Calculations on RuO4 adsorbed on amorphous SiO2 with 4.1 F per nm² (1.45 nm² cell) with transition-state theory on HSE06-D3(BJ)//r²SCAN+rVV10 (remark: not checked against measurements; one patch of a glass that a learned potential made; the slab has a lower form) yield an Arrhenius activation energy for molecular desorption (250 °C) of 0.50 eV, a log10[k_des,mol (s⁻¹)] at 150 °C of 9.2, a log10[k_des,mol (s⁻¹)] at 250 °C of 10.4, a log10[k_des,mol (s⁻¹)] at 350 °C of 11.1 and a log10[k_des,mol (s⁻¹)] at 450 °C of 11.7.

Calculations on MoCl5 adsorbed on a full inhibitor layer of pivalic acid (bound by tBuCOOH → C5H9O2* + ½ H2; 3.9 per nm²), less one molecule per cell, on TiN(100) (clean surface) (in-plane cell area 1.78 nm²) with transition-state theory on rev-vdW-DF2//r²SCAN+rVV10 (remark: not checked against measurements; each molecule is taken to wait as the bound ion; the adsorbed precursor is ionized, so this holds only at about one per cell; with estimated vibrations) yield an Arrhenius activation energy for molecular desorption (400 °C) of 1.15 eV, a log10[k_des,mol (s⁻¹)] at 250 °C of 5.7, a log10[k_des,mol (s⁻¹)] at 400 °C of 8.2 and a log10[k_des,mol (s⁻¹)] at 550 °C of 9.8.